First-principles data

Task: estimate the r2SCAN+rVV10 result for PrAgBr4 [P3] (remark: 4f moments left out).
Answer: magnetic moment 0.00 μB per atom

Task: estimate the DFT (r2SCAN) result for ZnAu2O4 [C2/c].
Answer: ρ 10.37 g/cm3 and E_coh 3.37 eV/atom

Q: What does DFT (PBEsol) give for NaBH3 [C2/m, no. 12] (window: 1500 3000)?
A: The dominant Raman peak position (1500–3000 cm⁻¹ window) is 2216 cm⁻¹, the Raman efficiency of the most intense line between 1500 and 3000 cm⁻¹ is 251.9 10⁻⁹ per cm and steradian, the combined scattering efficiency of all Raman peaks from 1500 to 3000 cm⁻¹ (longitudinal optical phonons omitted) is 563.5 10⁻⁹ per cm and steradian, the fraction of the full spectrum's integrated Raman intensity due to the strongest line from 1500 to 3000 cm⁻¹ is 34 % and the maximum zone-center phonon frequency without the nonanalytic correction is 2230 cm⁻¹.

Q: What does r2SCAN+rVV10, harmonic give for Zr2Te3Br [P3m1, no. 156]?
A: The min ω_opt(Γ) (r2SCAN, < 0 if imaginary) is 24 cm⁻¹, the ω_max(Γ) (r2SCAN, no LO-TO splitting) is 244 cm⁻¹, the softest cell-doubling zone-boundary phonon in r2SCAN (imaginary frequencies given as negative) is 15 cm⁻¹, the r2SCAN frequency of the most unstable phonon mode (negative, or 0 if no mode is imaginary) is 0 cm⁻¹, the highest r2SCAN phonon frequency is 244 cm⁻¹ and the average phonon frequency (r2SCAN) is 120 cm⁻¹.

Task: estimate the DFT (r2SCAN) result for LiAlSiS4 [I-4].
Answer: static dielectric constant 6.6

Q: What does DFT (r2SCAN) give for AlTiB4 [Immm, no. 71]?
A: The formation energy is -0.54 eV/atom.

Q: What does r2SCAN+rVV10 give for CuAgLu2Te4 [Cm, no. 8] (remark: without LO-TO splitting)?
A: The maximum zone-center phonon frequency (no LO-TO splitting) is 164 cm⁻¹.

Task: estimate the DFT (r2SCAN) result for CsTiBO4 [Imm2].
Answer: ρ 3.98 g/cm3, decomposition energy (negative if stable) 60 meV per atom and E_coh 6.06 eV/atom

Task: estimate the r2SCAN+rVV10 result for Nb2Sc2C3 [R-3m, no. 166].
Answer: largest principal value of the plasma frequency tensor 3.83 eV and plasma frequency anisotropy (ωp,max − ωp,min) 1.64 eV

Task: estimate the DFT (PBEsol) result for Al6AuDy2Si4 [R-3m, no. 166].
Answer: mean linear thermal expansion coefficient at 300 K (full QHA, PBEsol) 10.2 ×10⁻⁶ K⁻¹ and PBEsol thermal expansion mode cancellation ratio −α_neg/α_pos at 300 K 0.0 %

Q: What does DFT (PBE) give for SnPd2Mg [Fm-3m, no. 225] (wavelength: 633, thickness: 10)?
A: The minimum ħω_p over polarizations is 7.14 eV, the width of the transparency window above the lowest plasmon is 0.00 eV, the power reflection coefficient at 633 nm is 40 %, the −ε1/ε2 at 633 nm is 0.53, the CIE 1976 lightness (L*) is 59 and the a* is 9.

Q: What does DFT-LDA give for AlNiZr [P-62m, no. 189]?
A: The formation energy is -0.68 eV/atom.